At the rev-vdW-DF2 level, Ni(iPr-dad)2 adsorbed on Ni/Si-terminated NiSi(111) precovered with 7.8 Ni per nm² (1.54 nm² cell, iPr-dad: 1,4-diisopropyl-1,4-diazabutadiene) shows a Ni-C bond length within the adsorbate of 1.98 Å.